formula; system; theory; remark; result
the reaction CH2CHC(O)CHC* → CHCHC(O)CHC* + H* on Ru(0001); -; RPBE//rev-vdW-DF2; not checked against measurements; reaction energy with each species adsorbed separately -0.13 eV
CH₃CHC(O)CHCCC* → CH₂CHC(O)CHCCC* + H* on Ir(211); -; optB88-vdW//rev-vdW-DF2; not checked against measurements; reaction energy with each species adsorbed separately -0.43 eV
Ta(CH₃)₃Cl₂* + Al(CH₃)₂Cl* → Ta(CH₃)₃Cl* + Al(CH₃)₂Cl₂* on Al₃Ta(110) (Al termination); -; r2SCAN+rVV10//rev-vdW-DF2; "this method puts whole depositions too far uphill; an adsorbed state has a lower form, perhaps behind a barrier"; reaction energy with each species adsorbed separately -1.51 eV
the reaction CH3CH(CH3)NC(CH3)NC(CH2)CH3* → CH3CH(CH3)NC(CH3)NC(CH2)CH2* + H* on Cu(111); -; optB88-vdW//rev-vdW-DF2; not checked against measurements; reaction energy with each species adsorbed separately 0.40 eV
the reaction CHCCHCHC* → CCHCHC* + CH* on Mo/Si-terminated tetragonal MoSi2(110); -; optB88-vdW//rev-vdW-DF2; not checked against measurements; reaction energy with each species adsorbed separately -0.67 eV
loss of H from cyclo[CH₂CH₂CHCHCH](a) to yield CpH(a) + H(a) on Al₃Ti (Al-terminated (110) surface); -; r2SCAN+rVV10//rev-vdW-DF2; not checked against measurements; reaction energy with each species adsorbed separately 0.41 eV
SiH₂CH₃* -> SiHCH₃* + H* on IrSi(011) with Si termination, in the b < a < c setting; -; r2SCAN+rVV10//rev-vdW-DF2; not checked against measurements; reaction energy with each species adsorbed separately -0.36 eV
Al₂SiO₅ in non-crystalline form; reaction Al-O + HF → Al-F + H-O of one molecule with one Al-O bond, one typical bond, r = 1.75 Å, θ(Al–O–Al) = 93°/146° to it, nearest neighbors of attacked Al: 4 O, of leaving O: 3 Al; PBE0-D3(BJ) on r2SCAN+rVV10 geometries; "the same calculation in r2SCAN+rVV10 missed its lab check on reaction energies; a learned potential made the glass; other bonds change too; the search is unsure in glasses with a metal"; net reaction energy E_rxn (reference: molecule in vacuum and empty glass matrix, negative values favorable) -0.52 eV